First-principles data

Within DFT-r2SCAN, the (001) surface of Ga2Al in P4/mmm (6.1 Å film) is found to have a nearest-neighbor distance averaged over all atoms of 2.827 Å, a z_max − z_min of the slab's atomic positions of 3.826 Å and a minimum nearest-neighbour distance of 2.827 Å. A neutral Al-on-Y antisite (site 2 of 2) in Y2Sc3AlN6 in Pm (24-atom cell) was studied in DFT-HSE06, where its calculated maximum gap around the Fermi energy equals 1.646 eV and its calculated energy separation between the highest filled and lowest empty states equals 1.646 eV. Experiment gives Ta (Im-3m) a mean surface energy of 2.5 J/m² (at the melting point). The (001) facet of tantalum in Im-3m (4.9 Å film) was studied in r2SCAN+SOC, where its surface energy per unit area equals 2.7 J/m². Within DFT-HSE06, the (010) facet of AgGaSe3Zn in Cm (6.0 Å film) is found to have a calculated min. direct gap of 2.520 eV. AgCoHf4 in P4/mmm was studied in MACE-MPA-0 (machine-learned potential), where its elastic tensor component C44 equals 61.80 GPa, its ν (Hill average) equals 0.318, its speed of sound (longitudinal, polycrystalline) equals 3.738 km s⁻¹, its v_t (polycrystal) equals 1.931 km s⁻¹ and its Debye characteristic temperature from elastic data equals 240.8 K. NbSe6Te2W3 in P3m1 was studied in DFT (LDA), where its density of states within about 0.4 eV of the Fermi energy equals 0.261 states/eV per atom. Within DFT-r2SCAN, Hg2Te5Zn3 in Cm is found to have an a-axis lattice constant of 14.74 Å, a lattice parameter b of 4.439 Å and a unit-cell parameter c of 10.90 Å. Within DFT-r2SCAN, a Mo dopant on a Hf site in Ga2HfTi in P4/mmm (1 in 8) is found to have a substitution energy E_sub of 0.7 eV. ClF2NaSn in P2_1/m was studied in DFT-PBEsol, where its a-axis lattice constant equals 6.193 Å, its lattice parameter b equals 3.966 Å, its unit-cell parameter c equals 7.888 Å, its crystal density equals 3.758 g cm⁻³, its nearest-neighbor distance averaged over all atoms equals 2.311 Å and its angle between the a and c axes of the conventional cell equals 101.1 deg. A Ni dopant on a vanadium site (site 1 of 2) in MnO6V2Zr in R3 (1 in 8) was studied in DFT-r2SCAN, where its a-axis lattice constant equals 5.204 Å, its unit-cell parameter c equals 13.92 Å, its average bond length at the dopant site (6 nearest neighbors) equals 2.073 Å and its relative change in volume per atom equals -0.653 %. AlGaSe2 in Cm was studied in rVV10 (remark: doubtful: it relaxed to a cell whose proportions differ from the given one's by over 8%), where its compression modulus equals 31 GPa. Within DFT-PBEsol, Ti3ZnN in P63/mmc is found to have a compression modulus of 147 GPa.